LiNbO3-type ZnGeO3 (space group R3c, No. 161) by r²SCAN -> effective mass of electrons 0.25 m_e
SrLaGaO4 (space group I4mm), +1.5% biaxial strain in the (110) plane by WC -> effective mass of electrons 0.72 m_e
1T-HfS2 (space group P-3m1), +2.4% biaxial strain in the (0001) plane by PBE+D3(BJ) -> lattice strain perpendicular to the (0001) planes -0.982 %
cubic BiLi3 by rVV10 -> bulk modulus 28 GPa